We ran MACE-MPA-0 (machine-learned potential) on Mg$_{2}$BeO$_{3}$ [No. 9] and found that its bulk modulus B is 135 GPa.
We ran DFT (r2SCAN) on Ag2HgSnSSe3 [Cm] and found that its bulk modulus B is 48 GPa.
We ran DFT-PBEsol on In6P2AsSb3 [P3m1] and found that its bulk modulus B is 50 GPa.
When TlPS$_{2}$Se$_{2}$ [No. 1] is calculated with PET-MAD-S 1.6 (machine-learned potential), the bulk modulus B is 19 GPa.
We ran hybrid DFT (HSE06) on BaSrZnGe [No. 38] and found that its bulk modulus B is 26 GPa.
We ran HISS on Lu$_{2}$ZrIn [No. 123] and found that its bulk modulus B is 69 GPa.
We ran DFT-PBEsol on Ni3GaSi2 [P6/mmm] and found that its bulk modulus B is 175 GPa.
We ran BEEF-vdW on Au$_{2}$HgSiSSe$_{3}$ [No. 8] and found that its bulk modulus B is 13 GPa.
We ran WC on Sr$_{2}$ZnSe$_{2}$F$_{2}$ [No. 115] and found that its bulk modulus B is 59 GPa.
When Sc$_{3}$CuAl$_{3}$Ge$_{2}$ [No. 189] is calculated with PET-OMAD-S (machine-learned potential), the bulk modulus B is 94 GPa.
We ran PET-OMat-S (machine-learned potential) on Sn$_{2}$Pb$_{3}$Se$_{2}$Te$_{3}$ [No. 160] and found that its bulk modulus B is 33 GPa.
We ran PET-MAD-S 1.6 (machine-learned potential) on Nb$_{3}$WO$_{6}$ [No. 146] (remark: doubtful: the cell is unstable against strain in DFT) and found that its bulk modulus B is 227 GPa.
When NbMoCuAl$_{3}$ [No. 160] is calculated with DFT-PBEsol, the bulk modulus B is 171 GPa.
We ran DFT-PBEsol on ScGa$_{2}$Cu$_{3}$O$_{6}$ [No. 12] (remark: doubtful: it relaxed to a cell whose proportions differ from the given one's by over 8%) and found that its bulk modulus B is 158 GPa.
When Hg2Be3S3Te2 [R3m] is calculated with MACE-MPA-0 (machine-learned potential), the bulk modulus B is 50 GPa.
When TiNbAl [No. 194] is calculated with PET-MAD-S 1.6 (machine-learned potential), the bulk modulus B is 134 GPa.
When BaPb$_{2}$I$_{6}$ [No. 166] is calculated with rVV10, the bulk modulus B is 16 GPa.
We ran PET-OMat-S+D3(BJ) (machine-learned potential) on LuAgS$_{2}$ [No. 5] and found that its bulk modulus B is 75 GPa.
We ran PET-MAD-S 1.6 (machine-learned potential) on Ba2SrPbTeS3 [Pm] and found that its bulk modulus B is 40 GPa.
When Ta$_{2}$CuAl [No. 139] is calculated with PET-OMAD-S (machine-learned potential), the bulk modulus B is 164 GPa.
We ran DFT-PBEsol on Zn$_{4}$SeTe$_{3}$ [No. 65] and found that its bulk modulus B is 68 GPa.
When Ba$_{4}$PbO$_{5}$ [No. 79] is calculated with DFT-PBEsol, the bulk modulus B is 71 GPa.
We ran DFT (r2SCAN) on TiRuTe [No. 216] and found that its bulk modulus B is 159 GPa.
We ran SevenNet-0 (machine-learned potential) on Ba$_{4}$MgZn [No. 123] and found that its bulk modulus B is 13 GPa.
When Ca3SbCl3 [Pm-3m] is calculated with MACE-MPA-0 (machine-learned potential), the bulk modulus B is 33 GPa.
When KLiBeTe$_{2}$ [No. 156] is calculated with vdW-DF3-opt2, the bulk modulus B is 29 GPa.
When HfPtCuSi2 [I-4m2] is calculated with DFT-PBEsol, the bulk modulus B is 185 GPa.
When HfTaSi [No. 46] is calculated with PET-OMat-S (machine-learned potential), the bulk modulus B is 171 GPa.
We ran DFT-PBEsol on YZrIn4 [F-43m] and found that its bulk modulus B is 81 GPa.
When MgNiCuZn [No. 216] is calculated with PET-OMat-S (machine-learned potential), the bulk modulus B is 102 GPa.
We ran PET-OMAD-S (machine-learned potential) on rhombohedral Mg2AuN [#160] and found that its bulk modulus B is 93 GPa.
We ran PET-OMat-S (machine-learned potential) on Y$_{2}$C$_{3}$N$_{6}$ [No. 12] and found that its bulk modulus B is 98 GPa.